DFT results

crystal  case  functional  remark  result
RuCl(CO) adsorbed on Al-terminated RuAl(100)  -  optB88-vdW//rev-vdW-DF2  the same calculation in rev-vdW-DF2 missed its lab check  formation energy w.r.t. Ru(s) + CH4(g) + H2O(g) + HCl(g) + H2(g) -0.08 eV
carbon-bridged OSG (SiCOH) with bridging CH2:O = 1:3 (model Si32C16O48H32)  reaction Si-O + HCl → Si-Cl + H-O of one molecule with one Si-O bond, at one Si–O–Si linkage of 130°, 1.63 Å breaking bond selected for a low-energy saddle point, target Si bonded to 3 O and 1 C, leaving O to 2 Si  r2SCAN+rVV10  this method missed its lab check on reaction energies; the glass is a bond-switching model; the attacked bond doesn't fully break  free energy change of the reaction at 25 °C with every gaseous species at 1 bar 1.10 eV; free energy change of the reaction at 400 °C with every gaseous species at 1 bar 1.69 eV; free energy change of the reaction at 900 °C with every gaseous species at 1 bar 2.43 eV
gas-phase dissociative ionization e⁻ + IrCp(CO) → IrCp + CO⁺ + 2 e⁻  -  B2GP-PLYP-D3(BJ)//ωB97X-D3(BJ)  not checked against measurements; a ground state's spin is unsure  Eth (thermochemical, 0 K) 17.11 eV
amorphous phase of InGaZnO4 (270 K/ps quench)  H atom (neighbours Zn at 1.70 Å (which has 4 O); nearest O at 2.33 and 2.37 Å) with the most spin in its sphere at interstitial H (charge 0; as H on metal; nearest metals Zn at 1.7 Å, Ga at 2.4 Å, Zn at 2.5 Å, Ga at 2.8 Å and In at 3.0 Å)  HSE06 on r2SCAN geometries  a learned potential made the glass; the structure isn't a minimum in HSE06; this form is never the stable one in HSE06  s-orbital spin population in the atom's PAW sphere 0.258 electrons